Calculated properties

reaction Ru(C6H6)(chd)* + O* → Ru(cyclo[CH2CHCHCHCHCH])(C6H6)* + OH* on Ru(10-15), chd: 1,3-cyclohexadiene / harmonic transition-state theory on r2SCAN+rVV10//rev-vdW-DF2 (remark: the same calculation in rev-vdW-DF2 missed its lab check on barriers) / 200 °C forward rate constant per site at unit coverages, log10(k/s⁻¹): -10.6 / 300 °C forward rate constant per site at unit coverages, log10(k/s⁻¹): -6.5 / 400 °C forward rate constant per site at unit coverages, log10(k/s⁻¹): -3.5 / log10 kb (s⁻¹ per site, unit coverages) at 300 °C: -21.2
In-N bond-breaking step in wet etching of InN (modeled by the InCl2(H2O)-NH2 cluster) by liquid water, 3 further explicit waters, in pure water, hydrolysis / ωB97M-V/C-PCM//B3LYP-D4 (remark: this method missed its lab check; the change with temperature is unreliable; the metal has fewer neighbors than in many solids, so may react far more easily than its film; the metal may hold too few waters; ωB97M-V's barriers on metals are below measured ones) / decadic logarithm of the Eyring–Polanyi rate per bond in s⁻¹ at 80 °C in neat water: 4.5 / decadic logarithm of the Eyring–Polanyi rate per bond in s⁻¹ at 160 °C in neat water: 6.0
the gas-phase ion-pair formation e⁻ + Hf(NMe2)3 → Hf(NMe2)2⁺ + NMe2⁻ + e⁻ / ωB97M-V//ωB97X-D3(BJ) (remark: not checked against measurements) / thermochemical threshold Eth(0 K): 9.04 eV
underdense amorphous InGaZnO4 of density 5.24 g/cm³, In atom (with a share of the trapped electrons; neighbours O at 2.08, 2.16 and 2.22 Å; nearest metal In at 2.86 Å; 2.65 Å from the defect) at interstitial H (charge -1; as a hydroxyl; nearest metals Zn at 2.4 Å, In at 2.6 Å, In at 3.0 Å, Ga at 3.2 Å and Ga at 3.2 Å) / r²SCAN (remark: not checked against measurements; a learned potential made the glass; metals trap two of the electrons, and in HSE06 such forms are almost never as stable as charge +1; includes a lasting rearrangement of the glass; without the cell's charged background, about 0.2 eV higher per unit of positive charge; with the core hole its sign may differ) / initial-state chemical shift of the In 1s binding energy from its mean in the defect-free film: 0.72 eV / initial-state ΔBE(In 1s) vs. the same atom without the defect: 0.70 eV
isolated system of one neutral magnesium atom and one neutral tantalum atom, lowest electronic state found / scalar-relativistic r2SCAN / energy of the next electron configuration found above the lowest at 0.25 Å separation: 0.47 eV / energy of the next electron configuration found above the lowest at 0.3 Å separation: 0.17 eV / energy of the next electron configuration found above the lowest at 0.35 Å separation: 0.64 eV / energy of the next electron configuration found above the lowest at 0.6 Å separation: 0.01 eV / energy of the next electron configuration found above the lowest at 0.7 Å separation: 0.63 eV / energy of the next electron configuration found above the lowest at 0.8 Å separation: 0.23 eV
non-crystalline In–Ga–Zn oxide with [In]:[Ga]:[Zn] = 2:1:1, O atom (bonded to 1 In, 1 Ga and 1 Zn; 2.66 Å from the defect) at interstitial H (charge -1; as H on metal; nearest metals In at 1.8 Å, Ga at 2.6 Å, Zn at 2.7 Å, Zn at 2.7 Å and In at 2.7 Å) / HSE06 on r2SCAN geometries (remark: such values missed their lab check; a learned potential made the glass; usually not the lowest form at this charge; includes a lasting rearrangement of the glass) / ¹⁷O NMR quadrupolar coupling parameter C_Q: 5.92 MHz
clean Si(001)-2×1, strained by +3.0% in its plane, with its top layer of As, reaction 2 As (top layer) → As2(g) + a dimer vacancy (desorption of a group V dimer) at the two atoms of one dimer (bare As and bare As), 2.51 nm² cell / rev-vdW-DF2//r2SCAN+rVV10 (remark: not checked against measurements; for the first to leave a perfect terrace; no saddle was found) / activation barrier: 6.02 eV
electron attachment to an isolated Mo(SiH3)F5 molecule with dissociation into neutral MoF5 and the SiH3⁻ anion / PBE0-D3(BJ)//ωB97X-D3(BJ) (remark: not checked against measurements) / thermochemical threshold Eth(0 K): -0.42 eV
solid CH3BCl5NSi (SMILES CN(B(Cl)Cl)[Si](Cl)(Cl)Cl), molecular crystal, space group P21/m, 2 formula units per primitive cell / r2SCAN+rVV10//rev-vdW-DF2 (remark: the same calculation in rev-vdW-DF2 missed its lab check on differences between like compounds) / sublimation energy excluding zero-point and thermal contributions: 81.9 kJ mol⁻¹ / enthalpy of sublimation at 298 K: 77.1 kJ mol⁻¹
As dangling bond (backed by one Al, one Ga and one In) with added H near the interface of Al2O3 on As-terminated In0.5Ga0.5As(001), 1.1 Å into the In0.5Ga0.5As from interface 1, the upper As-terminated (001) face of In0.5Ga0.5As against Al2O3 / HISS (remark: one site in one model; a lower structure may be missing; not checked against measurements) / E_pass (vs. H2 molecules, EF at In0.5Ga0.5As midgap, exothermic if negative): -0.35 eV
e + Te(OH) → Te+ + OH- + e (ion-pair production, gas phase) / r2SCAN-D4//ωB97X-D3(BJ) (remark: not checked against measurements) / thermochemical threshold Eth(0 K): 10.02 eV
cleavage by aqueous OH⁻ of the Si–N bond in the hydrogen-rich nitride or polysilazane cluster model SiH3-NHSiH3, 3 further explicit waters, etchant at 1 mol/L, associative path / LC-ωPBE-D3(BJ)/SMD//B3LYP-D4 (remark: this method missed its lab check; the change with temperature is unreliable; ωB97M-V's Si-N barriers are far below those from measured etch rates) / log10 of the reaction rate per bond in 1/s from the Eyring equation at 80 °C with 1 M etchant: 4.2
non-crystalline In–Ga–Zn oxide with [In]:[Ga]:[Zn] = 2:2:1, O atom (bonded to 1 In, 2 Ga and 1 Zn; 3.44 Å from the defect) at interstitial H (charge +1; as a hydroxyl; nearest metals Zn at 2.4 Å, In at 2.4 Å, Zn at 2.6 Å, Ga at 2.7 Å and Zn at 2.9 Å) / r²SCAN (remark: such values missed their lab check; a learned potential made the glass) / ¹⁷O NMR quadrupolar coupling parameter C_Q: -2.47 MHz / EFG asymmetry parameter η: 0.38
aluminum nitride (AlN) in P6_3mc, No. 186, carbon replacing aluminum at the prismatic stacking fault on the (11-20) plane, with a shift of 1/2[1-101], charge +1 / r²SCAN (remark: not checked against measurements) / E_seg at the site nearest the fault plane, negative for binding: -0.292 eV / ΔE_seg (most favorable site near the fault, negative = segregation favored): -0.431 eV
HfSiO4 in I41/amd, Ru on Hf's site / DD-RSH-CAM (remark: less sure for a partly filled d or f shell) / trap level Et − Ev (1-/2-): 5.55 eV / trap depth Ec − Et (1-/2-): 3.32 eV / trap level Et − Ev (2-/4-): 8.00 eV / trap depth Ec − Et (2-/4-): 0.86 eV
bare RuAl(110), N atom (in C5H16NSi2; bonded to H and 2 Si, and to Ru of the surface) of reacted SiMe3(NHSiMe3) (split into C5H16NSi2 (on Ru) and CH3 (on Ru)), coverage 1.00 per nm² / RPBE ΔSCF on r2SCAN+rVV10 geometries (remark: not checked against measurements; other products may be lower) / core-level N 1s binding-energy shift (relative to N bonded to H and 2 Si in gaseous SiMe3(NHSiMe3), after adding the adsorbate-free surface's work function): -0.45 eV
Si at the coincidence-site interface formed by Cu(111) and 3C-SiC(-1-1-1) with C termination, substituting on the most compressed Cu site, one solute atom per 0.72 nm², matched at 13:9 surface cells, rotated by 13.9°, SiC strained by -1.4% and -1.4% / r²SCAN (remark: not checked against measurements; an idealized interface, with no sites tried inside the SiC) / energy change on moving the solute from a substitutional site in bulk Cu to the segregation site: -0.56 eV
zincblende aluminum phosphide in F-43m, No. 216, F atom occupying a P lattice site, charge +2, F relaxed off the site / HSE06 / on-site IFC of F (softest axis): 3.0 eV/Å² / on-site IFC of F (intermediate axis): 3.9 eV/Å² / on-site IFC of F (stiffest axis): 6.3 eV/Å²
gaseous Zr(NEtMe)⁻, triplet, anion of: (ethylmethylamido)zirconium / ωB97X-D3(BJ) / net Hirshfeld charge on the Zr atom: -0.59 e / sum of Hirshfeld atomic charges over the ethylmethylamido ligand: -0.41 e / Hirshfeld Nα − Nβ for the Zr atom: 1.94 / Hirshfeld spin on the ethylmethylamide ligand: 0.06
amorphous indium zinc oxide with an atomic In:Zn ratio of 5:1, O atom (bonded to 4 In and 1 Zn; 3.44 Å from the defect) at an O vacancy holding two H (charge +2; as one H on metal and a hydroxyl; the missing O was bonded to 4 In and 1 Zn; nearest metals Zn at 2.0 Å, In at 2.3 Å, In at 2.6 Å, In at 2.7 Å and In at 2.8 Å) / r²SCAN (remark: such values missed their lab check; a learned potential made the glass) / ¹⁷O NMR quadrupolar coupling parameter C_Q: -2.07 MHz / EFG asymmetry parameter η: 0.64
gas-phase HfCl(NH2)2 fragmenting into Hf(NH2)2 and atomic chlorine / r2SCAN-D4//ωB97X-D3(BJ) (remark: not checked against measurements; the spin-orbit correction may lower a closed shell slightly too much) / bond dissociation energy (BDE) at 0 K: 5.71 eV
rutile TiO2 with 6 Sn for Ti in 8 formula units, one quasi-random cell, stress-free, space group Imm2, the ideal rutile cell's axes a ≤ b, single domain at 0 K and fixed strain / LDA (remark: the same calculation in r2SCAN+rVV10 missed its lab check; a very soft mode makes the permittivity uncertain along one axis; functionals disagree over twofold along one direction; functionals disagree on whether it's polar; undoped rutile TiO2 comes out much too soft) / avg. static dielectric constant κ: 118 / static dielectric constant ε0 in the a direction: 168 / static relative permittivity along the b axis: 168 / static dielectric tensor component εcc: 17.1
titanium aluminide (TiAl) in P4/mmm, No. 123, interstitial H (H_i) diffusion / RPBE on rescaled r2SCAN geometries (remark: not checked against measurements; run without spin, though r2SCAN would give the crystal moments) / migration barrier for 3D diffusion without ZPE correction: 0.76 eV / Em for 3D diffusion (incl. r2SCAN ZPE): 0.77 eV
cyclo[CH2CH2CH2CH2CH2] adsorbed on Ir(211) / r2SCAN+rVV10//rev-vdW-DF2 (remark: the same calculation in rev-vdW-DF2 missed its lab check on binding energies) / Gibbs free energy change on adsorption (harmonic) at 200 °C and 10 Pa: 0.19 eV / Gibbs free energy change on adsorption (harmonic) at 300 °C and 10 Pa: 0.43 eV / Gibbs free energy change on adsorption (harmonic) at 400 °C and 10 Pa: 0.67 eV
clean Mo(110) surface, reaction MoO2Cl2 → MoO2Cl* + Cl* at a full inhibitor layer of butyl(dimethylamino)dimethylsilane (bound by SiMe2(nBu)(NMe2) → SiC8H20N* + ½ H2; 2.0 per nm²), 1.54 nm² cell, gas at 10 Pa / transition-state theory on rev-vdW-DF2//r2SCAN+rVV10 (remark: not checked against measurements; an upper limit; the inhibitors move aside, over an unknown barrier; with estimated vibrations) / log10 of the reactive sticking probability at 400 °C: 0.0
surface decomposition of MoO2I2* to MoO2I* + I* on the Si termination of tetragonal-phase MoSi2(112) / harmonic transition-state theory on optB88-vdW//rev-vdW-DF2 (remark: the same calculation in rev-vdW-DF2 missed its lab check on barriers; the barrier may be too low, as DFT didn't follow the whole path) / log10 of the reactive sticking coefficient at 300 °C: 0.0
gas-phase dissociative ionization e⁻ + GaMe2(vinyl) → GaMe(vinyl)⁺ + CH3 + 2 e⁻ / CCSD(T)//ωB97X-D3(BJ) (remark: not checked against measurements) / thermochemical threshold Eth(0 K): 9.32 eV
gas-phase dissociation GaMe2(NMe2)⁺ → GaMe(NMe2) + CH3⁺ / ωB97M-V//ωB97X-D3(BJ) (remark: not checked against measurements) / ΔE_diss(0 K): 5.62 eV
the gas-phase dissociative electron attachment e⁻ + TeMe → Te⁻ + CH3 / B2GP-PLYP-D3(BJ)//ωB97X-D3(BJ) (remark: not checked against measurements) / thermochemical threshold Eth(0 K): 0.35 eV
amorphous gallium zinc oxide with an atomic Ga:Zn ratio of 2:1, H atom (neighbours Ga at 1.66 Å (which has 3 O), Zn at 1.80 Å (3 O); nearest O at 2.51 and 2.71 Å) at an O vacancy holding one H (charge 0; as H on metal; the missing O was bonded to 2 Ga and 1 Zn; nearest metals Ga at 1.7 Å, Ga at 2.1 Å, Zn at 2.2 Å, Ga at 3.1 Å and Ga at 3.3 Å) / HSE06 on r2SCAN geometries (remark: not checked against measurements; a learned potential made the glass; it may ionize in a larger cell; this form is never the stable one in HSE06) / isotropic hyperfine constant A_iso of ¹H: 45.4 MHz / smallest-magnitude principal value of the ¹H hyperfine tensor: 39.3 MHz / principal hyperfine parameter Aii of ¹H (second largest in magnitude): 39.7 MHz / A_max(¹H) (hyperfine principal value of largest magnitude): 57.2 MHz
graphene-supported Ni_6 cluster, lowest form found, unreacted with the surface / PBEsol (remark: the same calculation in r2SCAN+rVV10 missed its lab check) / average adatom–adatom binding energy per atom of the cluster, isolated-adatom reference (positive = attractive): 1.19 eV / energy to remove one atom from the cluster as an isolated adatom: 1.53 eV / ΔE per atom relative to bulk metal: 2.18 eV / mean adsorption energy per atom relative to free atoms (positive = exothermic): 3.28 eV / energy to split into supported clusters of 4 and 2 atoms: 2.56 eV / energy to split into supported clusters of 3 and 3 atoms: 2.81 eV
gas-phase reaction Co(MeCp)(chd) + NH3 → Co(NH2)(chd) + MeCpH, chd: 1,3-cyclohexadiene / transition-state theory on PBE0-D3(BJ) (remark: not checked against measurements; the products need a change of spin; the barrier from the reactants' complex may be much higher) / log10 of the rate per molecule in s⁻¹ at a co-reactant partial pressure of 100 Pa and 200 °C: -16.4 / log10 of the rate per molecule in s⁻¹ at a co-reactant partial pressure of 100 Pa and 300 °C: -13.0 / log10 of the rate per molecule in s⁻¹ at a co-reactant partial pressure of 100 Pa and 400 °C: -10.5